Calculated properties

crystal	space group	system	theory	density of states within about 0.2 eV of the Fermi level [states/eV per atom]	mean Fermi velocity [10⁵ m/s]	energy relative to the unstrained cell [meV/atom]	mean in-plane stress, positive in tension [GPa]
V2Sn	I4/mmm	+3% biaxial strain in the (001) plane	mBEEF	0.563	3.183	18.86	6.797